Simulation summary

1. Li2PdAl [F-43m], point defect Zn_Al, substituted fraction x = 1/8: DFT-PBE a-axis length 6.101 Å, mean distance between the dopant and its 8 nearest neighbours 2.643 Å, change in average atomic volume -0.025 %
2. theta-TaN [P-6m2], point defect Bi_Ta, substituted fraction x = 1/18: DFT-r2SCAN a-axis length 2.957 Å, cell parameter along the c axis 2.920 Å, mean distance between the dopant and its 6 nearest neighbours 2.427 Å, change in average atomic volume 2.214 %
3. CuPt-ordered GaAs0.5Sb0.5: DFT-PBE a-axis length 4.236 Å, cell parameter along the c axis 20.76 Å
4. Nb2Cr2CN [P4mm]: DFT-r2SCAN a-axis length 3.046 Å, cell parameter along the c axis 7.299 Å, ρ 7.743 g/cm3, mean distance to the closest neighbouring atom 2.070 Å, smallest interatomic separation 2.008 Å